| formula | symmetry | case | method | remark | result |
|---|---|---|---|---|---|
| AlCpI2 adsorbed on Al-terminated Ni2Al3(10-11) | - | - | r²SCAN+rVV10//rev-vdW-DF2 | the same calculation in rev-vdW-DF2 missed its lab check on binding energies; an adsorbate's ring lies on the surface, and has nearly left its metal; some starts fell apart, so it may be short-lived | harmonic free energy of adsorption at 10 Pa (200 °C) -1.33 eV; harmonic free energy of adsorption at 10 Pa (300 °C) -1.02 eV; harmonic free energy of adsorption at 10 Pa (400 °C) -0.71 eV |
| third transition state in the aqueous cleavage of the Al-N bond of Al(OH)2(H2O)-NHAl(OH)2(H2O) (a cluster model of AlN) by oxalic acid | - | 3 further explicit waters, etchant at 1 mol/L, a path on which the metal first binds the new group; at this point: Al-N breaks | B3LYP-D4/C-PCM | - | Al-N distance (bond to the leaving group) 3.257 Å; magnitude of the imaginary frequency 53 cm-1 |
| pristine W(110) slab | - | band of the Mo-F stretch of F bonded to Mo (one mode per cell) at the reacting site after the step MoF6 → MoF5* + F*, 1.1 nm² cell | r²SCAN+rVV10 | the product may have lower forms | mean length of the stretching bonds 1.894 Å; Cartesian force constant between the bond's two atoms (along the bond) 21.3 eV/Å² |
| (3OH + H2O)/AlN(0001) with one adsorbate on each top-layer Al | - | N atom (bonded to 2 C and Hf; accepting an H bond from O; one of 3 alike) of intact adsorbed Hf(NMe2)4, coverage 1.00 per nm² | HSE06 ΔSCF on r²SCAN+rVV10 geometries | not checked against measurements; the slab has an unscreened polarization field; the surface is metastable, as it has a lower form; at best metastable, as a reacted form is lower | core-level N 1s binding-energy shift (relative to N bonded to 2 C and Hf in gaseous Hf(NMe2)4) -0.36 eV |
| pristine (111) facet of Pt | - | ordered monolayer of the sulfonic acid C6H6O3S (R-SO3H → RSO3* + ½ H2, R = phenyl), 3.75 molecules per nm², 1 per cell | optB88-vdW on rev-vdW-DF2 geometries | not checked against measurements; includes a rearrangement of the surface | reaction energy per molecule (from the uncoated surface and the gas, negative if favourable) -0.92 eV |
| w-AlN(0001) parallel-plate capacitor (IrAl(110) plates, shorted, V = 0) | - | 8 cation planes thick, CsCl-type IrAl strained to fit the film, abrupt single-domain model, polarized from bottom to top, with one N vacancy in the outermost layer at the top interface, one per 83 Å², neutral cell, planes counted from the interface that the polarization points away from | r²SCAN+rVV10 | not checked against measurements; the electrode is strained by up to 5.8% | density of states at the Fermi level in cation plane 1 0.0040 per eV per cation; density of states at the Fermi level in cation plane 2 0.00049 per eV per cation; density of states at the Fermi level in cation plane 3 4.6e-05 per eV per cation; density of states at the Fermi level in cation plane 4 1.1e-05 per eV per cation; density of states at the Fermi level in cation plane 5 3.3e-05 per eV per cation; density of states at the Fermi level in cation plane 6 0.00035 per eV per cation |
| reaction of B(CH3)3 with CH3SH to form B(CH3)2(SCH3) and CH4 in the gas phase | - | - | PW6B95-D3(BJ)//ωB97X-D3(BJ) | - | reaction enthalpy at 298 K -94.1 kJ/mol |
| the reaction CH3C(O)CHC(CH2)O* → CH3C(O)CHCCH2* + O* on Si-terminated PtSi(011) (axes b < a < c) precovered with 15.8 Si per nm² | - | 1.58 nm² cell | optB88-vdW//rev-vdW-DF2 | not checked against measurements; the surface itself rearranges; the layer rearranges into a higher form than its reference, and a lower one may exist; the search may have missed a lower arrangement of the layer | reaction energy (each species adsorbed separately) -0.53 eV |
| gaseous Ta(NEt2) | - | name: (diethylamido)tantalum | G0W0@ωB97X-D3(BJ)//ωB97X-D3(BJ) | not checked against measurements | binding energy of occupied level 1 (counted from the highest, with levels of like energy grouped) 6.3 eV; binding energy of occupied level 2 (counted from the highest, with levels of like energy grouped) 6.4 eV; binding energy of occupied level 3 (counted from the highest, with levels of like energy grouped) 6.7 eV; binding energy of occupied level 4 (counted from the highest, with levels of like energy grouped) 7.2 eV; binding energy of occupied level 5 (counted from the highest, with levels of like energy grouped) 9.0 eV; binding energy of occupied level 6 (counted from the highest, with levels of like energy grouped) 11.4 eV |
| amorphous In-Ga-Zn oxide (In:Ga:Zn = 3:2:1) | - | O atom (bonded to 2 In and 2 Ga at 1.87 to 2.59 Å), defect-free, quenched sample 6 | LAK on r²SCAN geometries | such values missed their lab check; a learned potential made the glass | quadrupole coupling C_Q of ¹⁷O 3.17 MHz |
| O-site Cl dopant in a-InGaZnO4 (3 K/ps quench) | - | at an O site originally bonded to Ga at 1.85 Å, Zn at 1.96 Å, In at 2.16 Å, In at 2.38 Å | r²SCAN | a learned potential made the glass; not checked against measurements; one site in one model | Fermi level, counted upwards from the conduction band minimum, at which the ion takes two electrons and parts into a neutral O vacancy and a distant ion (charge +1) 0.39 eV |
| Cl-terminated Si(100)-(2×1), one Cl per dimer atom | - | etch step Cl(g) → Cl (on its neighbour Si), with none of the surface's bonds parted (the first reaction of Cl• near the C-Si back bond of (*Si)2(*SiCl)CCl; C in place of the reacting Si atom), 1.18 nm² cell | r²SCAN+rVV10 | a structure isn't fully relaxed; its electronic state is in doubt; without the halogen atom's spin-orbit coupling | zero-point correction to the reaction energy (from the separated reactants to the product) 0.01 eV |
| monoclinic HfO2 | P21/c | C_O–La_Hf pair, charge -1, on the O site with 4 Hf at 2.14 to 2.25 Å, atom: Hf with 6 O at 2.02 to 2.38 Å and 1 C at 2.09 Å, 2.1 Å from the defect | HSE06 ΔSCF on r²SCAN geometries | such values missed their lab check, which had only other elements; the frozen core may make Hf's shifts 10 to 20% too large | core-level Hf 4f binding-energy shift (relative to the perfect crystal) -1.20 eV |
| amorphous In-Ga oxide (In:Ga = 1:1) | - | O atom (bonded to 1 In and 2 Ga; 2.65 Å from the defect) at an O vacancy holding one H (charge +1; as H on metal; the missing O was bonded to 3 In and 1 Ga; nearest metals Ga at 1.9 Å, In at 2.3 Å, In at 2.6 Å, In at 2.7 Å and Ga at 3.6 Å) | LAK on r²SCAN geometries | such values missed their lab check; a learned potential made the glass | quadrupole coupling C_Q of ¹⁷O 4.64 MHz |
| hexagonal Ti5Si3 | P63/mcm | Ar trapped at a vacancy of Ti, the lowest of the inequivalent Ti sites | r²SCAN+rVV10 on rescaled r²SCAN geometries | not checked against measurements; includes the vacancy's move to another kind of site | log10 of the vacancies per host atom needed to trap half of the Ar (100 °C) -13.1; log10 of the vacancies per host atom needed to trap half of the Ar (400 °C) -8.0; log10 of the vacancies per host atom needed to trap half of the Ar (800 °C) -5.6 |
| rutile GeO2 | P42/mnm | Rh on Ge's site, charge 0, spin 1/2, about D2h symmetry, nucleus: Rh with 6 O at 1.93 to 1.95 Å, part of the defect and with the most spin | PBEsol on HSE06 geometries | transition-metal guests' couplings missed their lab check; the orbital term is left out, and may be large | isotropic ¹⁰³Rh hyperfine coupling a 24.3 MHz; axial ¹⁰³Rh hyperfine coupling b (A∥ = a + 2b) 20.2 MHz |